HSE06 gives a Ca dopant on a Ga site neighboring a Hf dopant on a Ga site in monoclinic Ga2O3 (in its lowest form at each charge) (remark: the supercell may bias an open shell's anisotropy; it may have changed its form; not checked against measurements) a change in defect formation energy at -2% biaxial strain in the (001) plane for charge state +1, with the Fermi level at the VBM of 636 meV.
HSE06 predicts that Ba on Hf's site next to F on O's site in monoclinic HfO2 (P21/c) (in its lowest form at each charge) (remark: it may have changed its form; not checked against measurements) has a change in defect formation energy at -2% biaxial strain in the (001) plane for charge state -1, with the Fermi level at the VBM of 680 meV.